Calculated properties

compound  space group  system  method  remark  result
ScNi2Si2  I4/mmm, #139  -  r²SCAN  -  DOS within ~0.2 eV of E_F 0.663 states/eV per atom
Sr2GaSi3  Pmm2  -  HSE  -  DOS within ~0.2 eV of E_F 0.352 states/eV per atom
Mo3W3Pt2  R32  on the lattice of Ta3Mo3Pt2  GGA-PBEsol  doubtful  DOS within ~0.2 eV of E_F 1.038 states/eV per atom
WTi5N3  P3m1, #156  on the lattice of WMo5N3  optB88-vdW  -  DOS within ~0.2 eV of E_F 0.940 states/eV per atom
Y4PNS2  P2/m, #10  -  BEEF-vdW  -  DOS within ~0.2 eV of E_F 0.306 states/eV per atom
TaNbCS2  C2/m, #12  -  rVV10  -  DOS within ~0.2 eV of E_F 0.294 states/eV per atom; VRH shear modulus G 43.66 GPa; E_Hill 109.4 GPa; ν_H 0.253
MnCoP4  P2/m, #10  -  GGA-PBEsol  -  DOS within ~0.2 eV of E_F 0.283 states/eV per atom; spin polarization around the Fermi energy -20.63 %; maximum spin magnetic moment on a single atom 0.446 μ_B
VPbO2  R-3m, #166  +1% uniaxial strain along [11-20]  BEEF-vdW  -  DOS within ~0.2 eV of E_F 0.917 states/eV per atom; mean Fermi velocity ⟨v_F⟩ 2.197 10⁵ m/s; spin polarization around the Fermi energy 91.01 %; maximum spin magnetic moment on a single atom 1.737 μ_B; strain-induced change in total energy -1.593 meV per atom; uniaxial stress (+ tensile, − compressive) -0.422 GPa